Simulation summary

CdSnSb2 (I-42d, #122) by GW (G0W0 from HSE06) => calculated least direct gap 0.20 eV